* Al on Ga's site with added F near the interface of amorphous Al2O3 on amorphous InGaZnO4, 2.2 Å into the amorphous InGaZnO4 from interface 1: r²SCAN (remark: one site in one model; includes a wider rearrangement of the stack; not checked against measurements) binding energy (positive if bound) relative to interstitial F 6.3 Å into the amorphous InGaZnO4 (Fermi level at the VBM of amorphous InGaZnO4) -1.20 eV
* non-crystalline silicon oxycarbide containing 9 atom % C but no H (simulation cell Si$_{42}$C$_{10}$O$_{64}$), one Kr atom, saddle-point configuration at one amorphous cell's Si7O7 ring bottleneck, nearest atom 2.28 Å from the center in the gas-free matrix, minimum penetrant–matrix distance Kr–O 2.65 Å: r2SCAN+rVV10 (remark: the glass is a bond-switching model) Bader charge of Kr 0.02 e, largest displacement of an atom of the glass 0.41 Å, strain energy of the glass 0.62 eV